the reaction RuOF4* → RuF4* + O* on Ru(0001) precovered with 23.6 B per nm², 1.02 nm² cell by r²SCAN+rVV10//rev-vdW-DF2 (remark: the same calculation in rev-vdW-DF2 missed its lab check on clean surfaces' barriers; the layer has a lower arrangement that the search missed; the surface itself rearranges; the layer rearranges into a higher form than its reference, and a lower one may exist; the search may have missed a lower arrangement of the layer; it binds differently on the clean surface; further bonds break past the saddle) → energy of the transition state less that on the clean surface, both relative to the gas 0.11 eV
gas-phase protolysis MnCp2 + CH3C(O)OH → Mn(CH3C(O)O)Cp + CpH by ωB97X-D3(BJ) (remark: a ground state's spin is unsure) → activation entropy at 298 K and 1 bar (from separated reactants, sextet path) -160.6 J/(mol K), zero-point contribution to the activation enthalpy (from separated reactants, sextet path) -12.0 kJ/mol
β-Si₃N₄ [No. 176], Re_Si, charge +2, spin 1/2, about Cs symmetry, nucleus: Si with 4 N at 1.71 to 1.79 Å, 3.17 Å from the atom with the most spin by DD-PBE0 on HSE06 geometries (remark: the isotropic part lacks core polarization) → isotropic ²⁹Si hyperfine coupling a -14.6 MHz, axial ²⁹Si hyperfine coupling b (A∥ = a + 2b) -2.00 MHz
amorphous SiO₂ (4.1 F nm⁻²), ligand transfer F* + SnCl4 → Cl* + SnFCl3, which hands Cl to a top Si atom (originally bonded to 3 O and 1 F), 1.45 nm² surface cell by transition-state theory on HSE06-D3(BJ)//r²SCAN+rVV10 (remark: r2SCAN+rVV10 missed its lab check on barriers; one patch of a glass that a learned potential made; the surface is metastable, as it has a lower form) → log10 of the rate of crossing the barrier in s⁻¹ (from the gas at 1 Torr, per free site, 150 °C) -12.1, log10 of the rate of crossing the barrier in s⁻¹ (from the gas at 1 Torr, per free site, 250 °C) -9.7, log10 of the rate of crossing the barrier in s⁻¹ (from the gas at 1 Torr, per free site, 350 °C) -8.1, log10 of the rate constant of crossing the barrier in s⁻¹ (from the adsorbed state, 150 °C) -8.6, log10 of the rate constant of crossing the barrier in s⁻¹ (from the adsorbed state, 250 °C) -4.8, log10 of the rate constant of crossing the barrier in s⁻¹ (from the adsorbed state, 350 °C) -2.2
a 3-atom Pt cluster on bare TiC(100), unreacted with the surface by r²SCAN+rVV10 (remark: this method missed its lab check) → energy of the heaped or upright form less the flat-lying form 1.13 eV
single Nb adatom at a close-packed step on the Ni(100) surface by transition-state theory on r²SCAN+rVV10 with RPBE's prefactor (remark: this method missed its lab check on barriers; the adatom is metastable, as it's lower once it enters or rearranges the surface) → rate per path of hopping on the terrace (25 °C) 0.0053 s⁻¹, rate per path of hopping on the terrace (100 °C) 4.9 s⁻¹, rate per path of hopping on the terrace (250 °C) 12000 s⁻¹, rate per path of hopping on the terrace (400 °C) 870000 s⁻¹
an isolated pair of neutral Hf and Tl atoms, lowest electronic state found, relative to the separate atoms by scalar-relativistic Hartree-Fock (remark: not checked against measurements) → interaction energy (0.45 Å apart) 7709.2 eV, interaction energy (0.5 Å apart) 5404.7 eV, interaction energy (0.6 Å apart) 2755.2 eV, interaction energy (0.7 Å apart) 1523.2 eV, interaction energy (0.8 Å apart) 881.8 eV, interaction energy (0.9 Å apart) 529.3 eV
amorphous In-Ga oxide (In:Ga = 1:5), O atom (bonded to 3 Ga; 2.68 Å from the defect) at interstitial H (charge -1; as H on metal; nearest metals Ga at 1.5 Å, In at 2.2 Å, Ga at 2.7 Å, Ga at 3.1 Å and Ga at 3.2 Å) by r2SCAN (remark: such values missed their lab check; a learned potential made the glass; usually not the lowest form at this charge) → quadrupole coupling C_Q of ¹⁷O 5.14 MHz, field-gradient asymmetry η 0.11
amorphous InGaZnO4 (cooled at 3 K/ps), O atom (bonded to 4 In; 3.68 Å from the defect) at an O vacancy holding one H (charge -1; as H on metal; the missing O was bonded to 2 In and 2 Zn; nearest metals In at 1.7 Å, Zn at 1.9 Å, In at 2.1 Å, Zn at 2.4 Å and Ga at 3.4 Å) by HSE06 on r²SCAN geometries (remark: such values missed their lab check; a learned potential made the glass; it may ionize in a larger cell; metals trap two of the electrons, and in HSE06 such forms are almost never as stable as charge +1; the sign means little, as η is near 1) → quadrupole coupling C_Q of ¹⁷O 1.61 MHz
gas-phase protonolysis Si(CH₃)₂(N(CH₃)₂)(OH) + H₂O → Si(CH₃)(N(CH₃)₂)(OH)₂ + CH₄ by PBE0-D3(BJ)//ωB97X-D3(BJ) → reaction enthalpy at 298 K -110.4 kJ/mol
gaseous VI, name: vanadium monoiodide by binary-encounter-Bethe (BEB) theory on G0W0 levels//ωB97X-D3(BJ) (remark: not checked against measurements) → total electron-impact ionization cross section at 50 eV 10.7 Å², total electron-impact ionization cross section at 70 eV 10.7 Å², total electron-impact ionization cross section at 100 eV 9.99 Å², total electron-impact ionization cross section at 200 eV 7.65 Å², total electron-impact ionization cross section at 500 eV 4.43 Å², total electron-impact ionization cross section at 1000 eV 2.67 Å²
bond scission in CH₃NH* yielding CH₂NH* + H* on Si-terminated HfSi(210) (axes chosen so that b < c < a) by optB88-vdW//rev-vdW-DF2 (remark: not checked against measurements) → reaction energy (each species adsorbed separately) 0.17 eV
gaseous SH(NEt2), name: (diethylamido)hydridosulfur by binary-encounter-Bethe (BEB) theory on Hartree-Fock orbitals with an ωB97M-V threshold (remark: not checked against measurements) → total electron-impact ionization cross section at 10 eV 0.205 Å²
zinc-blende ZnSe [No. 216], Kᵢ, atoms exchanged with reservoirs of the pure elements by HSE06 (remark: a lower state may be missing; not checked against measurements) → formation energy with Fermi level in mid gap 1.52 eV, most stable charge with Fermi level in mid gap 1 e, formation energy with Fermi level at valence band top (charge +1) 0.31 eV
wurtzite GaN, V_Ga-Si_Ga associate, energetically preferred configuration in each charge state by r2SCAN (remark: not checked against measurements) → transition level above valence band (-1/-2) 1.45 eV, pressure coefficient of the transition level's height above the valence band (-1/-2) 4 meV/GPa, pressure coefficient of the transition level's depth below the conduction band (-1/-2) 31 meV/GPa
amorphous multicomponent oxide with In, Ga and Zn cations in a mole ratio of 1:3:6, O atom (bonded to 1 In, 1 Ga and 2 Zn; to 1 Ga and 2 Zn without the defect; 3.56 Å from the defect) at interstitial H (charge -1; as a hydroxyl; nearest metals Zn at 2.5 Å, Zn at 2.6 Å, In at 2.7 Å, In at 2.8 Å and In at 3.1 Å) by r2SCAN (remark: such values missed their lab check; a learned potential made the glass; metals trap two of the electrons, and in HSE06 such forms are almost never as stable as charge +1) → quadrupole coupling C_Q of ¹⁷O 3.05 MHz, field-gradient asymmetry η 0.79